DFT results

According to DFT-PBEsol, zinc blende beryllium monosulfide [F-43m] (remark: without LO-TO splitting) has an ω_max(Γ) of 577 cm⁻¹.
At the SevenNet-l3i5 (machine-learned potential) level, ordered Sc0.5In0.5N [P-4m2] (remark: without LO-TO splitting) shows an ω_max(Γ) of 566 cm⁻¹.